Simulation summary

r²SCAN and r²SCAN+rVV10 gives AgMg$_2$AlTe$_4$ (I$\bar{4}$2m, tetragonal) a highest longitudinal-optic (LO) polar mode frequency of 326 cm⁻¹.
HSE06 with spin–orbit coupling gives p-type carriers in AgGe$_2$As$_3$ (Cc, monoclinic) a peak relaxation-time-normalized power factor at 300 K of 6.1 ×10¹⁰ W/(m K² s), a peak relaxation-time-normalized power factor at 600 K of 14 ×10¹⁰ W/(m K² s) and a peak relaxation-time-normalized power factor at 900 K of 19 ×10¹⁰ W/(m K² s).
HSE06 with spin–orbit coupling predicts that n-type carriers in ZnBeS$_2$ (Pmn2$_1$, orthorhombic) has a S (600 K, doping 1e+18 cm⁻³) of -512 uV/K, a S (600 K, doping 1e+19 cm⁻³) of -319 uV/K, a S (600 K, doping 1e+20 cm⁻³) of -161 uV/K and a S (600 K, doping 1e+21 cm⁻³) of -55 uV/K.
r2SCAN gives ordered Sr$_{0.2}$Ca$_{0.8}$O (C2/m, monoclinic) (remark: without LO-TO splitting) a highest optical phonon frequency at Γ of 477 cm⁻¹.
r2SCAN predicts that CaMo$_2$O$_7$ (P2$_1$, monoclinic) (remark: signs depend on the cell's orientation) has a clamped-ion electro-optic coefficient r$_{61}$ of 0.20 pm/V, a clamped-ion electro-optic coefficient r$_{43}$ of -0.01 pm/V, a clamped-ion electro-optic coefficient r$_{12}$ of 0.19 pm/V, a clamped-ion electro-optic coefficient r$_{63}$ of -0.05 pm/V, a clamped-ion electro-optic coefficient r$_{22}$ of 0.03 pm/V and a clamped-ion electro-optic coefficient r$_{41}$ of -0.06 pm/V.
r2SCAN gives Ba$_3$Si$_6$O$_{12}$N$_2$ (P$\bar{3}$, trigonal) a largest phonon frequency in the Brillouin zone of 1129 cm⁻¹, a maximum ω$_{LO}$(Γ) of 1129 cm⁻¹, a DOS-weighted average phonon frequency ω$_{av}$ of 480 cm⁻¹, a Debye temperature from the mean phonon frequency of 921 K, a largest frequency gap in the phonon band structure of 128 cm⁻¹ and a zero-point energy (ZPE) of 89.3 meV/atom.
r2SCAN predicts that RbMgBO$_3$ (P2$_1$3, cubic) has a high-frequency dielectric constant ε$_∞$ of 2.47, an ionic dielectric constant ε$_{ion}$ of 3.40, a refractive index of 1.57, a n$_{max}$ − n$_{min}$ of 0.000, a below-bandgap Fresnel reflectance of 0.049 and an optical polarizability of 6.54 Å³ per formula unit.
HSE06 with spin–orbit coupling gives n-type carriers in GeSi$_2$As$_3$ (C2/m, monoclinic) a S (900 K, doping 1e+18 cm⁻³) of -631 uV/K, a S (900 K, doping 1e+19 cm⁻³) of -438 uV/K, a S (900 K, doping 1e+20 cm⁻³) of -247 uV/K and a S (900 K, doping 1e+21 cm⁻³) of -104 uV/K.